{"compound": "diamond cubic Si", "space_group": "Fd-3m", "system": "Co on Si's site, charge 0, spin 1/2, about C3v symmetry, nucleus: Si with 4 Si at 2.36 to 2.38 Å, 5.92 Å from the atom with the most spin, mean of 6 alike", "method": "DD-PBE0 on HSE06 geometries", "remark": "not fully relaxed; may be spin-contaminated; the isotropic part lacks core polarization", "isotropic ²⁹Si hyperfine coupling a [MHz]": 1.74, "axial ²⁹Si hyperfine coupling b (A∥ = a + 2b) [MHz]": 1.09}
{"compound": "4H-SiC", "system": "P_Si-V_C pair, 4H polytype, charge +2, spin 1/2, on the quasi-cubic site of C and the quasi-cubic site of Si, about C3v symmetry, nucleus: Si with 4 C at 1.88 to 1.89 Å, 4.43 Å from the atom with the most spin, mean of 3 alike", "method": "r2SCAN on HSE06 geometries", "remark": "the isotropic part lacks core polarization", "isotropic ²⁹Si hyperfine coupling a [MHz]": -6.46, "axial ²⁹Si hyperfine coupling b (A∥ = a + 2b) [MHz]": -0.32}